Within PBE, HfZr3O8 (Amm2) (-3% biaxial strain in the (001) plane, other dimensions held) is found to have an energy relative to the unstrained cell of 39.97 meV/atom and a mean in-plane stress, positive in tension of -19.48 GPa.

Within PET-OMat-S (machine-learned potential), the vanadium niobium molybdenum oxide V2NbMoO8 (#65) (uniaxial [001] strain of +1.6%) (remark: doubtful: it relaxed to a cell whose proportions differ from the given one's by over 8%) is found to have an energy relative to the unstrained cell of 4.016 meV/atom and a uniaxial stress, positive in tension of 5.192 GPa.

Within r2SCAN, gamma-Ba4Ta2O9 (#176) (+2.4% (0001) biaxial strain, out-of-plane dimension fixed) is found to have an energy relative to the unstrained cell of 12.95 meV/atom and a mean in-plane stress, positive in tension of 4.657 GPa.

ordered RuCoZnSi0.5Ge0.5 (#115) (sheared by +2.25% between the [100] and [001] axes) was studied in PET-OMat-S (machine-learned potential), where its energy relative to the unstrained cell equals 1.577 meV/atom and its shear stress equals 1.761 GPa.

Within PBE, ordered Sc0.6In0.4N (#139) (-3% equibiaxial strain in (001)) is found to have an energy relative to the unstrained cell of 26.62 meV/atom and a mean in-plane stress, positive in tension of -12.46 GPa.

Within PET-OMAD-S (machine-learned potential), Ti2PbC MAX phase (+1.5% equibiaxial strain in (0001)) is found to have an energy relative to the unstrained cell of 6.119 meV/atom and a mean in-plane stress, positive in tension of 4.230 GPa.

the Co-Pt-Ni-Al compound CoPtNi3Al3 (#6) (sheared by +4.5% between the [001] and [010] axes) was studied in SevenNet-0 (machine-learned potential), where its energy relative to the unstrained cell equals 5.607 meV/atom and its shear stress equals 3.268 GPa.

Within PBEsol, ordered In0.4Ga0.6N (#160) (-3.6% equibiaxial strain in (0001)) is found to have an energy relative to the unstrained cell of 37.65 meV/atom and a mean in-plane stress, positive in tension of -13.41 GPa.

Within PET-MAD-S 1.6 (machine-learned potential), a 2D sheet of GeBi2Te4 (uniaxial strain ε_yy = +1.6%, y in-plane and ⊥ shortest lattice vector) is found to have an energy relative to the unstrained cell of 1.269 meV/atom and a uniaxial stress, positive in tension of 1.093 N/m.

Within PET-OMat-S (machine-learned potential), the scandium tantalum hydride ScTaH2 (#47) (-1.5% equibiaxial strain in (001)) is found to have an energy relative to the unstrained cell of 2.926 meV/atom and a mean in-plane stress, positive in tension of -2.840 GPa.

Within PET-OMat-S (machine-learned potential), corundum-type V2O3 (R-3c) (-1.5% uniaxial strain along [0001]) (remark: doubtful: it relaxed to a cell whose proportions differ from the given one's by over 8%) is found to have an energy relative to the unstrained cell of 1.489 meV/atom and a uniaxial stress, positive in tension of -2.835 GPa.

Within r2SCAN, a 2D sheet of HfSTe (strained +2.4% along both in-plane axes) is found to have an energy relative to the unstrained cell of 11.63 meV/atom and a mean in-plane stress, positive in tension of 1.883 N/m.

the iron silicide Fe2Si5 (#123) (+3% equibiaxial strain in (001)) was studied in PET-OMAD-S (machine-learned potential), where its energy relative to the unstrained cell equals 23.18 meV/atom and its mean in-plane stress, positive in tension equals 8.975 GPa.

Within SevenNet-0 (machine-learned potential), Li4In2GaAs (R-3m) (+1.6% uniaxial strain along [11-20], other dimensions held) is found to have an energy relative to the unstrained cell of 0.523 meV/atom and a uniaxial stress, positive in tension of 0.589 GPa.

SnSi4C5 (I-4m2) (+3% biaxial strain in the (100) plane) was studied in GFN1-xTB (tight binding), where its energy relative to the unstrained cell equals 27.55 meV/atom and its mean in-plane stress, positive in tension equals 12.06 GPa.

the lithium bismuth niobium oxide Li2BiNbO6 (#146) (+2% equibiaxial strain in (10-10)) was studied in MACE-MPA-0+D3(BJ) (machine-learned potential), where its energy relative to the unstrained cell equals 5.997 meV/atom and its mean in-plane stress, positive in tension equals 4.158 GPa.